Simulation summary

r²SCAN gives orthorhombic FeS2 (+1.6% uniaxial strain along [001]) a strain energy E_s of 2.780 meV atom⁻¹ and a longitudinal stress in uniaxial tension (+) or compression (−) of 4.293 GPa.

PET-OMat-S (machine-learned potential) gives ordered Sc0.125In0.875N in C2/m, monoclinic (-3% uniaxial strain along [001], other dimensions held) a strain energy E_s of 11.04 meV atom⁻¹ and a longitudinal stress in uniaxial tension (+) or compression (−) of -9.548 GPa.

r²SCAN predicts that ordered Mg0.25Zn0.75O in Pmm2, orthorhombic (-0.8% uniaxial strain along [100]) has a strain energy E_s of 0.322 meV atom⁻¹ and a longitudinal stress in uniaxial tension (+) or compression (−) of -0.972 GPa.

PBEsol gives ordered Sn0.2Si0.8C in P3m1, trigonal (-2.4% biaxial strain in the (0001) plane) a strain energy E_s of 21.77 meV atom⁻¹ and an avg. in-plane stress (+ = tension) of -13.15 GPa.

PBEsol gives SiGe2N4 in P21/m, monoclinic (+0.5% biaxial strain in the (001) plane) a strain energy E_s of 0.549 meV atom⁻¹ and an avg. in-plane stress (+ = tension) of 1.886 GPa.

PET-MAD-S 1.6 (machine-learned potential) predicts that GaInNAs in P3m1, trigonal (+2.4% biaxial strain in the (0001) plane, other dimensions held) has a strain energy E_s of 9.581 meV atom⁻¹ and an avg. in-plane stress (+ = tension) of 3.249 GPa.

SevenNet-0 (machine-learned potential) predicts that zinc-blende CdTe (+4.5% shear strain between [110] and [001]) has a strain energy E_s of 3.146 meV atom⁻¹ and a shearing stress (τ) of 0.611 GPa.

LDA predicts that SnPbSeTe in R3m (-3.6% uniaxial strain along [0001], other dimensions held) has a strain energy E_s of 8.803 meV atom⁻¹ and a longitudinal stress in uniaxial tension (+) or compression (−) of -2.844 GPa.

PET-MAD-S 1.6+D3(BJ) (machine-learned potential) gives Mg2SO in P4/mmm (+1% biaxial strain in the (001) plane, other dimensions held) a strain energy E_s of 2.097 meV atom⁻¹ and an avg. in-plane stress (+ = tension) of 2.423 GPa.

PBEsol predicts that ordered ZnSe0.5Te0.5 in P3m1, trigonal (-1% biaxial strain in the (11-20) plane) has a strain energy E_s of 1.913 meV atom⁻¹ and an avg. in-plane stress (+ = tension) of -1.043 GPa.

SevenNet-l3i5 (machine-learned potential) predicts that LaPd2Ge2 in I4/mmm (-1.5% uniaxial strain along [001]) has a strain energy E_s of 0.730 meV atom⁻¹ and a longitudinal stress in uniaxial tension (+) or compression (−) of -0.773 GPa.

MACE-MPA-0 (machine-learned potential) predicts that Au7Zn in P2/m (+0.75% uniaxial strain along [010]) has a strain energy E_s of 0.091 meV atom⁻¹ and a longitudinal stress in uniaxial tension (+) or compression (−) of 0.215 GPa.